DFT results

platinum zirconium oxide (Pt₂ZrO₆) (P4₂/mnm, No. 136)
functional: r2SCAN
ΔE_f: -1.6 eV atom⁻¹

Ti₃SeS₅ (Pmn2₁, No. 31)
functional: r2SCAN+rVV10
ΔE_f: -1.5 eV atom⁻¹

lanthanum copper oxide (LaCu₂O₄) (I4₁/a, No. 88)
functional: r2SCAN+U
ΔE_f: -1.9 eV atom⁻¹

intermetallic BaZn₃Ga (I4mm, No. 107)
functional: r2SCAN
ΔE_f: -0.3 eV atom⁻¹